| Crystal | Symmetry | Method | Result |
|---|---|---|---|
| rhombohedral ordered NaI₀.₅Cl₀.₅ | No. 166 | HSE | theoretical smallest direct gap 4.26 eV; theoretical band-gap energy (incl. SOC) 3.89 eV; theoretical direct band gap with SOC 3.89 eV |
| hexagonal palladium monogermanide | No. 194 | r²SCAN | absolute value of eQV_zz/h at the germanium nucleus 1.51 MHz; position of the highest-frequency peak in the germanium NQR spectrum 0.252 MHz |
| trigonal ZrNbSnC | No. 164 | r²SCAN | minimum Nb–C interatomic distance 2.22 Å; minimum Zr–C interatomic distance 2.30 Å; minimum Nb–Sn interatomic distance 2.98 Å |
| triclinic C₁₄H₁₁AgN₆O₃ | No. 2 | r2SCAN+rVV10 | mean Bader atomic volume of silver 20.9 Å^3; mean Bader atomic volume of carbon 9.7 Å^3; mean Bader atomic volume of oxygen 15.8 Å^3; mean Bader atomic volume of nitrogen 12.5 Å^3; mean Bader atomic volume of hydrogen 5.3 Å^3 |